* iodine adatom layer on (110)-oriented tetragonal-phase MoSi2 with Mo/Si surface termination, 1.25 nm² surface supercell: harmonic free energies on RPBE//rev-vdW-DF2 (remark: not checked against measurements; rough, and ignores reactions) steady coverage at thermodynamic equilibrium under 10 Pa I2 at 200 °C 5.6 per nm², steady coverage at thermodynamic equilibrium under 10 Pa I2 at 300 °C 5.6 per nm², steady coverage at thermodynamic equilibrium under 10 Pa I2 at 400 °C 5.6 per nm²
* Ir(111), with a quarter layer of O in fcc hollows (2×2), surface Ir atom (bonded to 9 Ir, and to O of the adsorbate; 1.2 Å below the adsorbate-free surface's top heavy atom) beside intact adsorbed iPrOH, coverage 0.98 per nm²: PBEsol ΔSCF on r2SCAN+rVV10 geometries Ir 4f7/2 core-level binding energy relative to EF (calibrated against one experimental peak) 60.50 eV, Ir 4f7/2 BE shift from the substrate signal -0.30 eV
* t-phase HfO2 (P42/nmc) with 3.12% Ba (cation-site basis) and 1.56% compensating O vacancies (O-site basis), -1% biaxial strain relative to the polar phase's (001) plane, lowest-energy orientation for this phase, one Hf31BaO63 SQS cell: r2SCAN+rVV10 (remark: the tetragonal cell is distorted, and is tetragonal only on average) mass density ρ 10.456 g/cm³, effective phonon frequency of the polar modes 239 cm-1
* gas-phase dissociation (SiMeCl2)2⁻ → CH3SiClSiCl2CH3 + Cl⁻, parent molecule: 1,1,2,2-tetrachloro-1,2-dimethyldisilane: ωB97M-V//ωB97X-D3(BJ) (remark: not checked against measurements) 0 K dissociation energy 1.74 eV
* dissociation of adsorbed Si3H8 to adsorbed SiH3SiH2 and SiH3 on Si-terminated TiSi(210) (lattice constants b < c < a): r2SCAN+rVV10//rev-vdW-DF2 (remark: the same calculation in rev-vdW-DF2 missed its lab check; an adsorbate has partly split; it probably has a faster way to split) Ea from the adsorbed reactant 0.23 eV
* vanadium on Mo's site beside an adatom of H in free-standing monolayer 2H-MoSe2: r2SCAN+rVV10 (remark: the same atoms are lower as another defect; such values missed their lab check) donor level (+/0) above Ev -0.24 eV, donor level (+/0) below Ec 1.81 eV, absolute (+1/0) transition level (vacuum level = 0) -5.82 eV, acceptor level (0/-) above Ev 1.63 eV, acceptor level (0/-) below Ec -0.06 eV, absolute (0/-1) transition level (vacuum level = 0) -3.95 eV
* gas-phase bond fission of SnH(CF3) yielding Sn(CF3) + H: CCSD(T)//ωB97X-D3(BJ) (remark: not checked against measurements) ΔE_diss(0 K) 2.59 eV
* clean (-111) face of HfO2 in the monoclinic phase, surface Hf atom (bonded to 6 O and H, and to C of the adsorbate; 1.5 Å below the adsorbate-free surface's top heavy atom) beside intact adsorbed Hf(NEtMe)4, adsorbate coverage of 0.76 per nm²: r2SCAN on r2SCAN+rVV10 geometries ground-state QTAIM charge of Hf 2.60 e, net Bader charge of the core-ionized hafnium atom, core-hole charge included 2.72 e
* CO adsorbed on Mo(321) with an N precoverage of 10.8 nm⁻², 1.11 nm² surface supercell: optB88-vdW//rev-vdW-DF2 (remark: the same calculation in rev-vdW-DF2 missed its lab check on clean surfaces; the surface itself rearranges; the layer rearranges into a lower form than its reference; the search may have missed a lower arrangement of the layer) chemisorption or physisorption energy (negative if bound) -1.65 eV, ΔE_ads relative to the clean surface (positive = weaker adsorption) 0.47 eV
* N-doped monoclinic ZrO2 (P21/c) with N on 3.12% of anion sites and charge-compensating vacancies on 1.56% of O sites, pseudomorphic to the polar phase's (111) plane biaxially strained by 0%, adopting its own minimum-energy orientation, Zr32O61N2 cell: r2SCAN+rVV10 (remark: the monoclinic phase is strongly distorted) ⟨Z*⟩ of Zr 5.33 e, ⟨Z*⟩ of N -3.25 e, ⟨Z*⟩ of O -2.69 e
* aqueous reaction in which F⁻ breaks the Ge-Ge bond of the Ge model cluster GeF3-GeH3, 3 additional explicit water molecules, 1 M etchant, associative mechanism: ωB97M-V/C-PCM//B3LYP-D4 (remark: this method missed its lab check) Gibbs free energy of the product complex relative to the separated reactants at 25 °C -34.6 kJ mol⁻¹
* electron-induced heterolysis Sn(NH2)2 → Sn(NH2)⁺ + NH2⁻ in the gas phase: B2GP-PLYP-D3(BJ)//ωB97X-D3(BJ) (remark: not checked against measurements) thermochemical threshold Eth(0 K) 9.12 eV
* reactant complex of the gas-phase abstraction Ru(chd)(CO)3 + OH → Ru(cyclo[CH2CHCHCHCHCH])(CO)3 + H2O, doublet; chd: 1,3-cyclohexadiene: ωB97X-D3(BJ) (ωB97X-V for some structures) ΔS(298 K, 1 bar) relative to separated reactants -118.3 J/(mol K)
* gas-phase dissociative electron attachment e⁻ + MgEt2 → MgEt⁻ + C2H5: B2GP-PLYP-D3(BJ)//ωB97X-D3(BJ) (remark: not checked against measurements) thermochemical threshold Eth(0 K) 1.48 eV
* PF* → F* + P* on Al/Ni-terminated NiAl(110): optB88-vdW//rev-vdW-DF2 (remark: the same calculation in rev-vdW-DF2 missed its lab check; the saddle is mainly another motion than the bond's breaking) Ea from the adsorbed reactant 0.53 eV
* process RuH3(g) + e⁻ → RuH2(g) + H⁺(g) + 2e⁻: CCSD(T)//ωB97X-D3(BJ) (remark: not checked against measurements) thermochemical threshold Eth(0 K) 16.17 eV
* Si(100)-(2×1), with one OH and one H on each dimer, and every OH on the same side of the row, etch step (*Si)2(*SiH)Si(OH) + H2O(g) → (*Si)2Si(OH)2 + *SiH2 (H2O breaking the Si-Si dimer bond), 1.18 nm² cell: transition-state theory on ωB97M-V//r2SCAN+rVV10 with a CCSD(T) cluster correction (remark: r2SCAN+rVV10 missed its lab check on barriers) lg(r/s⁻¹) per free surface site at 25 °C, starting from the gas at a pressure of 1 Torr -16.1, lg(r/s⁻¹) per free surface site at 250 °C, starting from the gas at a pressure of 1 Torr -8.5, lg(r/s⁻¹) per free surface site at 600 °C, starting from the gas at a pressure of 1 Torr -4.4, log10 of the first-order rate constant in s⁻¹ for reaction of the adsorbed reactant at 25 °C -14.5, log10 of the first-order rate constant in s⁻¹ for reaction of the adsorbed reactant at 250 °C -3.2, log10 of the first-order rate constant in s⁻¹ for reaction of the adsorbed reactant at 600 °C 2.8
* PtTl2 in I4/mcm, r2SCAN structure: hybrid DFT (HSE06) ballistic conductance per unit area across the (001) plane 0.425 ×10¹⁵ S/m², ballistic conductance per unit area across the (100) plane 0.531 ×10¹⁵ S/m², ballistic conductance per unit area across the (110) plane 0.502 ×10¹⁵ S/m², ballistic conductance per unit area across the (101) plane 0.443 ×10¹⁵ S/m², ballistic conductance per unit area across the (111) plane 0.472 ×10¹⁵ S/m²
* gas-phase reaction Ga(OtBu)3 + HF → GaF(OtBu)2 + tBuOH: ωB97M(2)//ωB97M-V (remark: not checked against measurements; the saddle lies below the separated products; the reactants first form a complex; the barrier from the reactants' complex may be much higher) one-step activation enthalpy at 298 K relative to the separated reactants -44.9 kJ mol⁻¹
* Ru in P63/mmc, cleavage through a sheet of S on Ru sites in the (0001) plane, 3.95 S per nm² or 1 per 4 primitive cells of the plane, neutral cell, cut between atomic planes 2.13 Å apart: RPBE on rescaled r2SCAN geometries (remark: the same calculation in r2SCAN missed its lab check) relaxed ΔW_sep per S atom (bulk-to-surface E_seg, negative if embrittling) -2.26 eV, relative shift of the relaxed separation work from the pure-crystal value -28.6 %
* the reaction HCO* → CO* + H* on Si/Ti-terminated C54-TiSi2(131) (axes a < b < c): rev-vdW-DF2 (remark: this method missed its lab check) Ea from the adsorbed reactant 0.63 eV
* aqueous reaction CH3COOH + Ga(OH)2(OGa(OH)2(H2O))(H2O) → Ga(OH)2(OC(O)(CH3))(H2O) + Ga(OH)3(H2O), pure water as a continuum only, non-dissociated solutes at 1 mol/L: ωB97M-V/SMD//B3LYP-D4 (remark: checked against only a few measurements) ΔG at 25 °C 22.5 kJ mol⁻¹, reaction electronic energy 28.3 kJ mol⁻¹
* cyclo[CH(O)CH2CHCHCHCH]* + * → cyclo[CH(O)CHCHCHCHCH]* + H* over Rh(111): harmonic transition-state theory on RPBE//rev-vdW-DF2 (remark: the saddle is mainly another motion than the bond's breaking) log10 of the forward rate constant in s⁻¹ at 200 °C 8.8, log10 of the forward rate constant in s⁻¹ at 300 °C 9.5, log10 of the forward rate constant in s⁻¹ at 400 °C 10.0, log10 of the reverse reaction rate per site in s⁻¹ at unit coverages and 300 °C 4.6
* glassy InGaZnO4, O atom (bonded to 2 In, 1 Ga and 1 Zn; 2.71 Å from the defect) at an O vacancy holding one H (charge +1; as H on metal; the missing O was bonded to 1 In and 2 Zn; nearest metals Zn at 2.0 Å, In at 2.1 Å, Zn at 2.3 Å, Ga at 2.8 Å and Ga at 3.0 Å): DFT (r2SCAN) (remark: not checked against measurements; a learned potential made the glass; without the cell's charged background, about 0.2 eV higher per unit of positive charge; with the core hole its sign may differ) O 1s binding energy shift in the initial-state approximation, relative to the O mean in the pristine film 0.60 eV, initial-state O 1s core-level binding energy shift relative to the same atom in the defect-free structure 0.20 eV
* an isolated pair of neutral Y and Re atoms, lowest electronic state found, head-on collision, by centre-of-mass energy: scalar-relativistic r2SCAN (remark: not checked against measurements; lacks spin-orbit coupling, which matters here) distance of closest approach at 1 eV 1.800 angstrom, distance of closest approach at 3 eV 1.725 angstrom, distance of closest approach at 10 eV 1.583 angstrom, distance of closest approach at 30 eV 1.398 angstrom, distance of closest approach at 100 eV 1.162 angstrom
* β-Si3N4 in P63/m, Nb on Si's site, net spin 1 μB at charge 0 and 2 μB at charge -1: HISS (remark: such barriers missed their lab check, and real ones can be far lower) Marcus barrier height for electron trapping at the defect with charge 0 0.57 eV
* adsorbate-free cubic-phase TaN(100) with structural distortion, surface Ta atom (bonded to 5 N and H, and to C of the adsorbate; 0.7 Å below the adsorbate-free surface's top heavy atom; one of 2 alike) beside intact adsorbed AlMe3, adsorbate coverage of 0.65 per nm²: RPBE ΔSCF on r2SCAN+rVV10 geometries (remark: its lab check passed, but had no case like this; the thin slab distorts; the surface is metastable, as it has a lower form; the slab is probably too thin, so it may be 0.4 eV off) Ta 4f7/2 BE shift from the substrate signal -0.11 eV
* amorphous Ga2O3, O atom (bonded to 3 Ga; 3.61 Å from the defect) at an O vacancy holding one H (charge -1; as H on metal; the missing O was bonded to 3 Ga; nearest metals Ga at 1.1 Å, Ga at 1.6 Å, Ga at 2.5 Å, Ga at 3.1 Å and Ga at 3.4 Å): LAK on r2SCAN geometries (remark: such values missed their lab check; a learned potential made the glass; metals trap two of the electrons, and in HSE06 such forms are almost never as stable as charge +1) ¹⁷O QCC (C_Q) 4.58 MHz
* wurtzite ZnO in P63mc, Fe on Zn's site, charge +1, spin 5/2, about C3v symmetry, nucleus: Zn with 4 O at 1.95 to 2.03 Å, 3.26 Å from the atom with the most spin, mean of 9 alike: r2SCAN on HSE06 geometries (remark: the isotropic part lacks core polarization) a_iso(⁶⁷Zn) 0.62 MHz, axial hyperfine parameter b(⁶⁷Zn) (where A∥ = a + 2b) 0.23 MHz
* NbReSi in No. 46, structure optimized with r2SCAN, axes chosen so that b > a > c: LAK + Boltzmann transport with a constant mean free path (remark: not checked against measurements) orbital contribution to the transverse MR ratio (3-axis avg., B·λ = 100 T·nm) 1.7 %, orbital contribution to the transverse MR ratio (3-axis avg., B·λ = 1000 T·nm) 59 %, three-axis-averaged longitudinal orbital magnetoresistance at Bλ = 100 T·nm 0.55 %, three-axis-averaged longitudinal orbital magnetoresistance at Bλ = 1000 T·nm 13 %
* amorphous Al2O3 with 7.2 OH per nm², reaction OH* + HCOOH → O2CH* + H2O, 1.11 nm² cell: r2SCAN+rVV10 (remark: not checked against measurements; one patch of a glass that a learned potential made; the slab has a lower form) energy change of reaction from isolated reactants to adsorbed products -1.34 eV
* bimolecular gas-phase exchange Rh(CH2CHCH2)3 + Al(C2H5)3 → Rh(CH2CHCH2)2(C2H5) + Al(CH2CHCH2)(C2H5)2: PBE0-D3(BJ) on a saddle from the learned potential OrbMol-v2 (remark: not checked against measurements; DFT didn't confirm this saddle) saddle-point electronic energy relative to the reactant asymptote on the singlet PES (step 2 of 2) 29.7 kJ mol⁻¹